At the MS2 level, ZrPtIn in F-43m shows a heat of formation of -0.75 eV per atom.
At the rVV10 level, TeV2 in P4/nmm shows a heat of formation of -0.09 eV per atom.
According to DFT (PBEsol), Hf2Ru6Sc3Zr in Immm has a heat of formation of -0.66 eV per atom.
According to RPA@r2SCAN, O4ScTa in Cmmm has a heat of formation of -3.39 eV per atom.
According to DFT (PBEsol), AlIn4N2P3 in Cm has a heat of formation of -0.16 eV per atom.
According to rev-vdW-DF2, Sb2Se in P4/nmm has a heat of formation of 0.13 eV per atom.
According to PET-MAD-S 1.6 (machine-learned potential), Ag4Si in Im-3m has a heat of formation of 0.20 eV per atom.
According to hybrid DFT (HSE06), As3B3InSb in Pm has a heat of formation of 0.16 eV per atom.